Calculated properties

Compound  Space group  System  Functional  Density of states within about 0.4 eV of the Fermi level [states/eV per atom]
Ba2Ir3O9  I23, cubic  P-for-O substitution (site 2 of 2), sublattice concentration 1/18  HSE  0.238
Sc2BiSe  C2/m, monoclinic  -  LDA  0.510